We ran transition-state theory on ωB97M-V//r2SCAN+rVV10 on Mo(CO)6 adsorbed on a full inhibitor layer of hexafluoroacetylacetone (enol) (bound by Hhfac + NH2* → C5HO2F6* + NH3; 1.7 per nm²) on amorphous Si3N4 with 4.3 NH2 and 4.3 NH per nm² (1.16 nm² cell, gas at 10 Pa) (remark: not checked against measurements; one patch of a glass that a learned potential made; the slab has a lower form; with estimated vibrations) and found that its log10 of the equilibrium fractional coverage by the intact molecule at 250 °C, ignoring reactions is -8.6.

We ran r2SCAN ΔSCF on a W atom (bonded to 2 O at 2.08 to 2.09 Å and 9 W at 2.70 to 3.23 Å; bonded to the added O; in the electrode's outer plane) at interstitial O (1.5 Å into the monoclinic HfO2(010) from the electrode's outer plane) in a stack of W(110)/m-HfO2(010)/W(110) MIM structure with 5.6 added oxygen atoms per nm² (remark: atoms' shifts narrowly missed their lab check; one small model of the interface) and found that its W 4f core-level shift relative to the same atom in the defect-free structure is 0.40 eV.